{"compound": "AlBiSbInO6", "space_group": "R3", "system": "at 2 GPa", "method": "DFT-HSE06", "mean atomic volume [A^3/atom]": 13}
{"compound": "CaCdF4", "space_group": "I41/amd", "method": "DFT-PBEsol", "remark": "without LO-TO splitting", "highest-frequency Γ mode without LO–TO splitting [cm-1]": 390}
{"compound": "KNCO", "space_group": "R3m", "method": "DFT (LDA)", "mean atomic volume [A^3/atom]": 18}
{"compound": "Ca4SnP", "space_group": "P4/mmm", "method": "HSE12+SOC", "density of electronic states g(E) within roughly 0.2 eV on either side of the Fermi level [states/eV per atom]": 0.320}
{"compound": "CaLaRu2Sn2", "space_group": "P4mm", "method": "DFT-r2SCAN", "length of lattice vector a [angstrom]": 4.592, "c [angstrom]": 6.978, "crystallographic density Dx [g/cm^3]": 6.982, "mean NN distance [angstrom]": 2.818}
{"compound": "ZnCdGa4O8", "space_group": "C2/m", "system": "strained +1.2% in shear between [001] and [010]", "method": "B3LYP", "calculated energy gap [eV]": 3.0}
{"compound": "AuLi4", "space_group": "I4/mmm", "system": "lattice fixed to that of AuMg4", "method": "DFT (LDA)", "density of electronic states g(E) within roughly 0.2 eV on either side of the Fermi level [states/eV per atom]": 0.398}
{"compound": "SnZnSe2", "space_group": "P63mc", "method": "r²SCAN+rVV10", "calculated energy gap [eV]": 0.8}
{"compound": "Zn2SnGeAs4", "space_group": "I-4", "method": "DFT-PBEsol", "remark": "without LO-TO splitting", "highest-frequency Γ mode without LO–TO splitting [cm-1]": 255}
{"compound": "LiSiNO", "space_group": "Pmmn", "method": "QSGW", "calculated energy gap [eV]": 6.9}
{"compound": "MgScZr2", "space_group": "Pmm2", "method": "DFT-HSE06", "remark": "doubtful: it includes the strain energy of another functional's geometry", "formation energy [eV atom⁻¹]": 0.0}
{"compound": "Hf2NbRh6Zn3", "space_group": "Immm", "system": "-2.25% axial strain in the [010] direction", "method": "HSEsol", "calculated energy gap [eV]": 0.0}
{"compound": "NbCuAl", "space_group": "P63/mmc", "method": "vdW-DF3-opt1", "calculated energy gap [eV]": 0.0}
{"compound": "Ag2HgSnTe4", "space_group": "I-42m", "method": "DFT-r2SCAN", "lowest Γ-point phonon frequency excluding acoustic modes (imaginary reported as negative) [cm-1]": 22.02, "direction-averaged lattice contribution to the thermal conductivity at room temperature [W/m·K]": 1.131, "phonon thermal conductivity perpendicular to the c-axis at room temperature [W/m·K]": 1.145, "lattice thermal conductivity κL along c at room temperature [W/m·K]": 1.104, "isotropic average of the lattice thermal conductivity tensor at room temperature in the absence of isotopic disorder [W/m·K]": 1.135}
{"compound": "In3AlP3Sb", "space_group": "R3m", "system": "+3.38% shear strain between [0001] and [11-20]", "method": "DFT-PBEsol", "remark": "without LO-TO splitting", "highest-frequency Γ mode without LO–TO splitting [cm-1]": 347}
{"compound": "PdB2O4", "space_group": "C2/c", "method": "DFT-PBEsol", "remark": "without LO-TO splitting", "highest-frequency Γ mode without LO–TO splitting [cm-1]": 1112}